DFT results

According to RPBE//rev-vdW-DF2, cyclo[CH2CH2CH2CH2CH2CH2CH2CH2]* + * → cyclo[CH2CH2CH2CH2CH2CH2CH2CH]* + H* over Cu(111) (remark: the reactant is unbound in this method, so this means little) has an E_TS − E_IS, with the adsorbed reactant as initial state of 1.84 eV.
At the CCSD(T)//ωB97X-D3(BJ) level, the gas-phase dissociative ionization e⁻ + tBuCOOH → (CH3)2CC(O)OH + CH3⁺ + 2 e⁻ (parent molecule: pivalic acid) shows a thermodynamic threshold energy at 0 K of 13.19 eV.
According to r2SCAN with HSE06 band edges, Ni_i in GaN (in the growth that favours it most, with chemical potentials relative to the elements of -0.66 eV for Ni) (remark: a lower state may be missing; not checked against measurements) has a formation energy E_f of the defect with charge +2 for a Fermi level at the top of the valence band of 2.03 eV, a formation energy E_f of the defect with charge +1 for a Fermi level at the top of the valence band of 3.30 eV, a formation energy E_f of the defect with charge 0 for a Fermi level at the top of the valence band of 5.34 eV and an energy of defect formation with the Fermi level at the gap centre of 4.90 eV.
At the r2SCAN-D4//ωB97X-D3(BJ) level, gaseous Ru(chd)(CO)2 (name: dicarbonyl(1,3-cyclohexadiene)ruthenium) (remark: not checked against measurements) shows an IE_v of 7.90 eV, an adiabatic ionization energy of 6.98 eV, a vertical electron affinity (VEA) of 0.99 eV, an EA (adiabatic) of 1.34 eV and a vertical detachment energy of the anion of 1.49 eV.
According to r2SCAN, the Mg_In-V_O associate in bixbyite In2O3 (Ia-3, No. 206) (in its lowest form at each charge) (remark: not checked against measurements) has a relaxation volume (charge state +1, electron reservoir at the VBM) of -2.0 Å³, a relaxation volume ΔV_rel of the +1 charge state, Fermi energy at the conduction band edge of 3.4 Å³, a lowest (most negative or least positive) strain derivative of the formation energy among defect orientations, (001) biaxial tension, charge state +1, Fermi level at the valence band maximum of 19 meV/%, a (dE_f/dε_∥)_max over orientations, (001) biaxial strain, tension positive, q = +1, E_F = E_VBM of 24 meV/%, a minimum ∂E_form/∂ε over orientations, uniaxial tension along [110] with lateral relaxation, charge state +1, Fermi level at E_v of -17 meV/% and a strain coefficient of the formation energy (tension positive) for uniaxial loading along [110] with free lateral relaxation, most positive over orientations, charge +1, Fermi level at E_V of 30 meV/%.
At the CCSD(T)//ωB97X-D3(BJ) level, the gas-phase dissociative ionization e⁻ + BH3(PMe3) → BH2(PMe3) + H⁺ + 2 e⁻ (remark: not checked against measurements) shows a thermodynamic threshold energy at 0 K of 17.52 eV.
According to LAK on r2SCAN geometries, a Zn atom (bonded to 4 O; 3.09 Å from the defect) at interstitial H (charge -1; as H on metal; nearest metals Ga at 1.6 Å, Zn at 2.0 Å, Ga at 2.6 Å, Zn at 3.1 Å and In at 3.2 Å) in low-density amorphous InGaZnO4 (5.53 g/cm³) (remark: such values missed their lab check; a learned potential made the glass; usually not the lowest form at this charge) has a ⁶⁷Zn NQCC (C_Q) of 19.1 MHz.
At the r2SCAN+rVV10 level, the reaction Si-N + H2 → Si-H + H-N of one molecule with one Si-N bond in hydrogenated amorphous silicon nitride (a-SiN:H, 20 at.% H, Si44N62H26 supercell) (at one 1.78 Å bond picked for a low product, with the attacked Si bonded to 4 N, and the leaving N to 3 Si at angles of 124° and 124° to the bond) (remark: this method missed its lab check on reaction energies; the glass is a bond-switching model) shows a reaction energy relative to the gas-phase molecule and the pristine glass (negative = exothermic) of -0.69 eV.
According to HSE06 on r2SCAN+rVV10 geometries, a freestanding (101)-oriented Hf0.5Zr0.5O2 thin film 8 cation layers thick, cut from the ferroelectric orthorhombic Pca2_1 phase (polar axis c, Hf and Zr in alternate planes, at +1.5% biaxial strain, bare) (remark: not checked against measurements; includes the effect of the field from its faces' net charge; it may have no barrier to the lower form; only metastable) has a (E_slab − N·E_bulk)/(2A), with E_bulk at the same strain as the slab of 1.694 J/m2 and a formation energy from unstrained monoclinic (P21/c) bulk of 584.7 meV per cation.
According to PBEsol (partly with r2SCAN force constants) + T-matrix and Boltzmann transport, V on Zn's site in wurtzite ZnO (P63mc) (charge +3, no free-carrier scattering, 1e20 defects/cm³) (remark: the same calculation in r2SCAN missed its lab check on dopants that give free carriers; the defect's scattering is probably a little low; the longest shear waves are probably too slow) has an average rate of phonon scattering by defects at 0.5 THz from bond-stiffness changes alone of 0.083 ns⁻¹ and an average rate of phonon scattering by defects at 1 THz from bond-stiffness changes alone of 0.93 ns⁻¹.
At the B3LYP-D4/C-PCM with no outer waters level, aqueous P2O7⁴⁻ (singlet; ligand, in any protonation state: pyrophosphate) shows a maximum harmonic frequency ω_max of 1069 cm⁻¹.
According to rev-vdW-DF2, the Mg_Ni defect 0.5 Å beneath the Ni/Si-terminated (111) surface of NiSi (axes b < a < c) (remark: a host atom moved far off its site) has a Mg height above the topmost atoms of the clean surface of -0.04 angstrom, an off-center displacement of Mg of 0.66 angstrom, a d_min(Mg–Ni) of 2.58 angstrom, a d_min(Mg–Si) of 2.68 angstrom, a Bader effective charge of Mg of 1.44 e and a largest atomic displacement in the host lattice of 1.27 angstrom.
At the PBE0-D3(BJ) level, the gas-phase reaction Hf(NEt2)(OMe)3 → Hf(NEt2)(OMe)2 + OMe (remark: not checked against measurements) shows a DH_298 (bond dissociation enthalpy) of 463.7 kJ/mol and an entropy of reaction, ΔS_rxn (T = 298 K, P = 1 bar) of 168 J/(mol K).
According to RPBE//r2SCAN+rVV10, the reaction Si2H6(g) → SiH3* + SiH3* (dissociative adsorption; SiH3 goes to the Si atom and SiH3 to the Ga atom) at the two atoms of one dimer (bare Si and bare Ga) on otherwise H-terminated Si(001)-(2×1) (2.36 nm² cell) (remark: r2SCAN+rVV10 missed its lab check on barriers) has an activation energy with respect to the adsorbed reactant of 0.60 eV, a relative energy of the transition state (zero = separated reactants) of 0.73 eV, a reverse reaction barrier of 1.51 eV and an overall kinetic barrier (largest cumulative energy climb between any state and a later one) of 0.73 eV.
According to r2SCAN with HSE06 band edges, Mo_i in t-ZrO2 (remark: a lower state may be missing; an unsure finite-size correction; such peaks were too low in GaN) has a vertical emission energy for radiative electron capture by the +3 state of 2.31 eV.
At the ωB97X-D3(BJ) level, gaseous Mo(NtBu)(OH) (name: (tert-butylimido)(hydroxo)molybdenum) shows a net Hirshfeld charge on the Mo atom of 0.51 e, a Hirshfeld charge of the tert-butylimido group of -0.25 e, a net Hirshfeld charge of the hydroxide ligand of -0.26 e, a Hirshfeld spin density on Mo of 3.03, a Hirshfeld spin population (N_α − N_β) of the tBuN moiety of -0.07 and an integrated spin density on the OH ligand (Hirshfeld partitioning) of 0.05.
At the harmonic transition-state theory on RPBE//rev-vdW-DF2 level, the surface step Nb(CH3O)5* + H* ⟶ Nb(CH3O)4* + CH3OH* on NbSi2(10-12) terminated by Si (remark: the barrier may be far too high, as the path may not begin at the reactant's lowest pose) shows a log10 of the forward rate constant in s⁻¹ at 200 °C, per site at unit coverages of 0.1, a log10 of the forward rate constant in s⁻¹ at 300 °C, per site at unit coverages of 2.6, a log10 of the forward rate constant in s⁻¹ at 400 °C, per site at unit coverages of 4.3 and a log10 of the reverse rate constant in s⁻¹ at 300 °C, per site at unit coverages of 5.1.
At the ωB97M-V//ωB97X-D3(BJ) level, gaseous Si(nPr) (name: propylsilicon) (remark: not checked against measurements) shows an IE_v of 6.75 eV, an adiabatic ionization energy of 6.44 eV, a vertical electron affinity (VEA) of 0.67 eV and a vertical detachment energy of the anion of 0.82 eV.
According to r2SCAN+rVV10, AlN(10-10) + 13.0 H/nm² (adsorbed on the bare surface) (0.93 nm² cell) has a valence band maximum of the slab's upper half relative to vacuum of -7.42 eV.
According to HSE06 on r2SCAN geometries, an O atom (bonded to 3 In; 3.43 Å from the defect) at an O vacancy (charge +2; the missing O was bonded to 3 In and 1 Zn; nearest metals In at 2.4 Å, In at 2.5 Å, In at 2.6 Å, Zn at 2.8 Å and In at 3.5 Å) in amorphous 3:1:2 indium-gallium-zinc oxide (remark: such values missed their lab check; a learned potential made the glass) has a ¹⁷O QCC (C_Q) of 6.22 MHz.
At the RPBE on rescaled r2SCAN geometries level, CoSi2 (Fm-3m, No. 225) shows a Fermi-level density of states D(E_F) of the bulk crystal of 0.354 states/(eV atom).
According to PBEsol on rescaled r2SCAN geometries, a free-standing 1.07 nm thick (111) film of NiAl (Pm-3m) (13 atomic layers, both faces Al-terminated) has a N(E_F) of 0.268 states/(eV atom).
According to B2GP-PLYP-D3(BJ)//ωB97X-D3(BJ), the fragmentation of an isolated BCl(NH2) molecule into BCl⁻ and NH2 upon electron attachment (remark: not checked against measurements) has a thermodynamic threshold energy at 0 K of 4.21 eV.
According to r2SCAN+rVV10, NH2(ads) on a-SiO2, OH site density 4.1 /nm² (coverage 0.69 per nm², intact) (remark: this method missed its lab check; one small patch, and a learned potential made the glass; the surface is metastable, as it has a lower form) has an E_slab+ads − E_slab − E_ads,free of -0.74 eV.